Computed values

At the DD-PBE0 on HSE06 geometries level, the manganese interstitial in Si (charge +2, spin 5/2, about Td symmetry, nucleus: Si with 4 Si at 2.35 Å, 4.82 Å from the atom with the most spin, mean of 4 alike) (remark: the isotropic part lacks core polarization) shows an isotropic ²⁹Si hyperfine coupling a of -1.88 MHz and an axial ²⁹Si hyperfine coupling b (A∥ = a + 2b) of -0.81 MHz.
At the DFT-HSE06 level, B on Si's site next to a vacancy of C in 4H-SiC (P63mc) (4H polytype, charge 0, spin 1/2, on the hexagonal site of C and the quasi-cubic site of Si, about Cs symmetry, nucleus: Si with 3 C at 1.88 to 1.93 Å, 3.11 Å from the atom with the most spin, mean of 2 alike) (remark: the isotropic part lacks core polarization) shows an isotropic ²⁹Si hyperfine coupling a of -54.2 MHz and an axial ²⁹Si hyperfine coupling b (A∥ = a + 2b) of -9.15 MHz.